free-standing Hf0.5Zr0.5O2 slab (parent phase: polar orthorhombic Pca21, orientation: (010), cation layers: 6), spontaneous polarization along c, Hf/Zr/Hf/Zr plane sequence, top and bottom surfaces each with 2 H2O added per 27 Å² by HSE06 on r²SCAN+rVV10 geometries (remark: not checked against measurements; sensitive to the arrangement of H; the k-mesh can miss a band edge) → electron affinity (mean of both faces) 2.30 eV
HfF4 surface with (-111) orientation, ligand transfer F* + Si(CH3)4 → CH3* + SiF(CH3)3, which hands CH3 to a top Hf atom (originally bonded to 6 F), surface unit cell of 1.78 nm² by HSE06-D3(BJ)//r²SCAN+rVV10 (remark: r2SCAN+rVV10 missed its lab check on barriers) → activation barrier (from the adsorbed state) 1.46 eV, transition-state energy (relative to the separated reactants) 0.99 eV, reverse barrier (from the adsorbed products) 0.87 eV, overall barrier (largest rise from any state to a later one, desorption included) 1.46 eV